Within DD-RSH-CAM, Li2H4O2BrI (Pmm2, No. 25) ([001] axis strained uniaxially by +0.5%) is found to have a computed bandgap of 6.46 eV.